Computed values

Crystal & Space group & System & Method & Remark & Result \\
\hline
isolated neutral Cu–Y diatomic system & - & lowest unrestricted SCF solution located & scalar-relativistic LDA & unlike r2SCAN's & number of excess majority-spin electrons at a distance of 2 Å 0.00 \\
amorphous SiO$_2$ with 4.1 OH/nm² & - & reaction O-[C3H9Si]* + MoO2Br2 → O-MoO2Br* + [C3H9Si]Br at a full inhibitor layer of (dimethylamino)trimethylsilane (bound by SiMe3(NMe2) + H* → SiC3H9* + C2H7N; 2.8 per nm²), less one molecule per cell,, 1.45 nm² supercell, gas pressure 10 Pa & transition-state theory on ωB97M-V//r²SCAN+rVV10 & not checked against measurements; one patch of a glass that a learned potential made; the slab has a lower form; with estimated vibrations & log10 of the net rate per site in s⁻¹ at 250 °C, ignoring competing reactions -9.6; log10 of the net rate per site in s⁻¹ at 400 °C, ignoring competing reactions -7.6; log10 of the net rate per site in s⁻¹ at 550 °C, ignoring competing reactions -6.3 \\
wurtzite CdS & P63mc & Mo on Cd's site & r²SCAN+rVV10 with HSE06 band edges & - & 0–0 transition energy for hole capture starting from charge state +1 1.40 eV; relaxation energy E$_{rel}$ (hole capture, initial charge +1) 0.48 eV; mean phonon energy ħω for hole capture at q = +1 34 meV; lower bound on the Huang–Rhys factor S for hole capture in charge state +1 14.0; classical barrier for nonradiative hole capture in charge state +1 0.45 eV; emission FWHM at 300 K for hole capture in charge state +1 0.39 eV \\
Ge(100)-(2×1), with one OH and one H on each dimer, and every OH on the same side of the row & - & band of the torsion of OH bonded to Ge (2 modes per cell), 1.3 nm² cell & r²SCAN+rVV10 & not checked against measurements; this method's intensities are noisy on Si and Ge, and weak ones by twofold or more & IR intensity per cell with the field normal to the surface 8.7 km/mol \\
aqueous [Zr(C$_6$H$_6$O$_7$)(H$_2$O)$_5$]²⁺ ion & - & square antiprismatic, singlet, ligand bound by 1 alcohol O and 2 carboxyl O, protonated at carboxyl O ×2; ligand, in any protonation state: citrate & B3LYP-D4/C-PCM with no outer waters & - & bond length from Zr to the ligand's alcohol O 2.010 Å; shortest Zr–O(carboxyl) bond length 2.143 Å; largest distance from Zr to a coordinated carboxyl O atom 2.321 Å; length of the shortest Zr–OH₂ bond 2.236 Å; longest Zr–O(H2O) bond 2.304 Å \\
bare non-crystalline InGaZnO$_4$ & - & Cl atom (bonded to Si, and to In of the surface) of intact adsorbed Si2Cl6, at a coverage of 0.86/nm² & HSE06 ΔSCF on r²SCAN+rVV10 geometries & its lab check passed, but had no case like this; one small patch, and a learned potential made the glass; at best metastable, as a reacted form is lower & Cl 2p3/2 binding energy (referenced to the vacuum level of the adsorbate-free surface, calibrated to one measured line) 205.87 eV \\
alpha-ThSi2-type calcium disilicide & - & structure optimized with r2SCAN & HSE06 & - & a-axis ρ₀λ figure of merit in the constant-mean-free-path approximation 17.9 ×10⁻¹⁶ Ω m²; (ρ₀λ)_c, constant mean free path 34.3 ×10⁻¹⁶ Ω m²; ρ·λ (constant-MFP model, with ρ taken as 3/Tr σ) 21.3 ×10⁻¹⁶ Ω m² \\
monoclinic hafnium oxide & - & fluorine dopant on an oxygen site, three-coordinate oxygen site, charge state +1, defect density 1 × 10^20 cm^-3, without electron-phonon scattering, orientationally averaged & HSE06 (partly with r²SCAN force constants) + T-matrix and Boltzmann transport & the same calculation in r2SCAN missed its lab check on dopants that give free carriers; the defect's scattering is probably a little low; the host's anharmonic force constants fit less well than usual & phonon heat conductivity at a temperature of 200 K 20.2 W/m-K; phonon heat conductivity at a temperature of 400 K 9.23 W/m-K; phonon heat conductivity at a temperature of 600 K 6.21 W/m-K \\
B at the coincidence interface of Mo(110) with O-terminated α-quartz SiO2(0001) & - & substituting on the most compressed Mo site, one solute atom per 1.19 nm², matched at 17:6 surface cells, rotated by 4.7°, SiO2 strained by -0.9% and -4.3% & r2SCAN & not checked against measurements; an idealized interface, with no sites tried inside the SiO2; the partner has distorted & solute trapping energy relative to an interstitial site in bulk Mo, negative if trapped -1.81 eV \\
Mo(N(CH3)2)4 adsorbed on Mo(110) precovered with 9.1 C per nm² & - & slab cell with a surface area of 1.75 nm² & rev-vdW-DF2 & the surface itself rearranges; the layer rearranges into a lower form than its reference; it may split as it lands; the layer has a lower arrangement that the search missed; may include a further rebuilding of the surface & d$_{min}$(Mo_ads-Mo_surf) 2.67 Å; shortest interfacial N–Mo bond, adsorbate N to surface Mo 2.11 Å; longest Mo–N bond in the adsorbed species 2.13 Å; longest C–N bond in the adsorbed species 1.48 Å; intramolecular Mo–C bond length of the adsorbed species 2.62 Å \\
gas-phase reaction InMe → In + Me & - & - & a collision-limit estimate on ωB97M-V//PBE0-D3(BJ) & not checked against measurements; spin-orbit coupling is treated only roughly & log10 of the upper limit to the high-pressure-limit rate constant (s⁻¹) at 200 °C -8.3; log10 of the upper limit to the high-pressure-limit rate constant (s⁻¹) at 300 °C -4.1; log10 of the upper limit to the high-pressure-limit rate constant (s⁻¹) at 400 °C -1.2 \\
non-crystalline Si$_3$N$_4$ with 4.3 surface NH$_2$ and 4.3 surface NH per square nanometer & - & bis(ethylbenzene)molybdenum adsorbed on a full inhibitor layer of acetylacetone (enol) (bound by Hacac + NH2* → C5H7O2* + NH3; 3.4 per nm²), in-plane cell area 1.16 nm² & HSE06-D3(BJ)//r²SCAN+rVV10 & not checked against measurements; one patch of a glass that a learned potential made; the slab has a lower form & ΔE$_{ads}$ for the molecularly adsorbed state (negative = stable) -0.83 eV \\
(2×1)-reconstructed Si(100) surface with each dimer atom capped by a single H & - & ordered monolayer of the alkyne C10H18 (Si-H* + R-C≡CH → Si-CH=CHR*, R = octyl), coverage 3.38 molecules nm⁻², 2 per surface cell & rev-vdW-DF2 & not checked against measurements & ΔE$_{rxn}$ per molecule (vs uncoated surface + gas, negative if favourable) -2.62 eV; area-normalized reaction energy with respect to the uncoated substrate and the vapor (negative values favorable) -8.9 eV/nm² \\
amorphous Al2O3 with 7.2 OH per nm² & - & reacted Hf(NEtMe)4 (turned into C12H33HfN4 (with H from the slab, on O)), coverage 0.45 per nm² & r²SCAN on r²SCAN+rVV10 geometries & one small patch, and a learned potential made the glass; the surface is metastable, as it has a lower form; other products may be lower & adsorbate-induced vacuum level shift relative to the adsorbate-free surface -0.47 eV \\
CCHCHCHCHC* → CCHCHCHCC* + H* on Si-terminated TiSi(210) (b < c < a) & - & - & harmonic transition-state theory on optB88-vdW//rev-vdW-DF2 & the same calculation in rev-vdW-DF2 missed its lab check on barriers & decadic logarithm of the forward rate coefficient in s⁻¹ at 200 °C 0.0; decadic logarithm of the forward rate coefficient in s⁻¹ at 300 °C 2.3; decadic logarithm of the forward rate coefficient in s⁻¹ at 400 °C 4.0; log10 of the reverse rate constant in s⁻¹ at 300 °C, per site at unit coverages 5.8 \\
Al/Ni-terminated NiAl(110) with adsorbed NCH$_2$CH$_2$N & - & - & rev-vdW-DF2 & - & shortest interfacial N–Al bond, adsorbate N to surface Al 1.91 Å; shortest interfacial N–Ni bond, adsorbate N to surface Ni 1.98 Å; intramolecular N–C bond length of the adsorbed species 1.48 Å; longest C–H bond in the adsorbed species 1.11 Å; C–C bond length in the adsorbate 1.53 Å \\
amorphous InGaZnO_x (In/Ga/Zn molar ratio 1/1/4) & - & O atom (bonded to 1 In, 1 Ga and 1 Zn; 2.91 Å from the defect) at an O vacancy holding two H (charge +2; as one H on metal and a hydroxyl; the missing O was bonded to 1 In and 3 Zn; nearest metals Zn at 1.9 Å, Zn at 2.0 Å, Zn at 2.4 Å, In at 2.6 Å and Ga at 3.1 Å) & HSE06 on r²SCAN geometries & such values missed their lab check; a learned potential made the glass & C_Q(¹⁷O) 5.63 MHz \\
Zr substituting for Mo adjacent to V_Se in free-standing monolayer 2H-MoSe$_2$ & - & - & r²SCAN+rVV10 & such values missed their lab check & (+/0) level relative to the valence band maximum -0.19 eV; (+/0) level's depth below the conduction band minimum 1.76 eV; CTL (+1/0) w.r.t. vacuum -5.77 eV; (0/−) level relative to the valence band maximum 0.61 eV; (0/−) level's depth below the conduction band minimum 0.96 eV; CTL (0/-1) w.r.t. vacuum -4.97 eV \\
cubic tantalum & #229 & carbon interstitial defect, most favorable position, C 6-fold coordinated by Ta & r2SCAN & - & ħω_min of the three C normal modes (frozen host) 68 meV; second-lowest of the three local vibrational mode energies of C (host atoms fixed) 68 meV; ħω_max of the three C modes (fixed host) 102 meV \\
near-interface Ga dangling bond with three N back-bonds at Al$_2$O$_3$/Al$_{0.25}$Ga$_{0.75}$N(0001) & - & 0.9 Å into the Al0.25Ga0.75N from interface 1, the Ga face, (0001), of Al0.25Ga0.75N against Al2O3, total charge 0, reaction: Ga-H + H2O → Ga-OH + H2 & r2SCAN & one path at one site in one model; the products have a lower arrangement; not checked against measurements & reverse reaction barrier 0.82 eV; reaction energy ΔE$_r$ (E$_{FS}$ − E$_{IS}$) -0.05 eV \\
amorphous In-Ga-Zn oxide (In:Ga:Zn = 3:1:2) & - & Ga atom (bonded to 4 O and 1 H; to 5 O without the defect; 2.16 Å from the defect) at interstitial H (charge -1; as H on metal; nearest metals In at 1.8 Å, Ga at 2.2 Å, Zn at 2.3 Å, In at 3.1 Å and In at 3.3 Å) & r2SCAN & not checked against measurements; a learned potential made the glass; usually not the lowest form at this charge; without the cell's charged background, about 0.2 eV higher per unit of positive charge; with the core hole its sign may differ & initial-state Ga 1s binding energy relative to the average for gallium in the defect-free film 0.38 eV; Ga 1s binding energy shift in the initial-state approximation, relative to the same atom without the defect -0.02 eV \\
clean Cu(111) surface versus an a-SiO$_2$ surface with 4.1 OH groups per nm² & - & initial uptake of (cyclopentadienyl)tris(dimethylamido)hafnium after the inhibitor aniline (100 Pa; a layer with a one-molecule gap in each cell wherever it stays), P$_{prec}$ = 10 Pa & transition-state theory on optB88-vdW//r²SCAN+rVV10 (no better than guessing on published processes) & r2SCAN+rVV10 missed its lab check on sticking probabilities; first steps on ideal surfaces, not a film's selectivity; one patch of a glass that a learned potential made; the slab has a lower form; this approach missed its lab check on selectivity; uptake on Cu(111) is rough & log10(R_Cu(111)/R_SiO$_2$) for uptake at 150 °C -0.1; log10(R_Cu(111)/R_SiO$_2$) for uptake at 250 °C -0.8; log10(R_Cu(111)/R_SiO$_2$) for uptake at 350 °C -1.6 \\
P42/mnm phase of SnO$_2$ containing 1.1×10²¹ chlorine atoms per cm³ in place of 2.08% of its oxygen atoms & - & ordered neutral dopants, lattice constants fixed at pristine r2SCAN values, dopant site symmetry mm2, SOC neglected & LAK on r²SCAN geometries & the same calculation in HSE06 missed its lab check; another form is close in energy, and other methods may prefer it & theoretical doping-induced band gap change between the host-like band edges 0.011 eV \\
reaction 5 Mo(N(CH3)2)4(g) + 3 SiH4(g) → Mo5Si3(s) + 16 HN(CH3)2(g) + 4 CH3NCH2(g) & - & - & optB88-vdW//rev-vdW-DF2 & this method missed its lab check, putting depositions too far uphill & ΔE$_{elec}$ of reaction -4.89 eV; reaction free energy ΔG(T = 200 °C, p$_i$ = 1 bar for each gas) -13.06 eV; reaction free energy ΔG(T = 300 °C, p$_i$ = 1 bar for each gas) -14.89 eV; reaction free energy ΔG(T = 400 °C, p$_i$ = 1 bar for each gas) -16.69 eV \\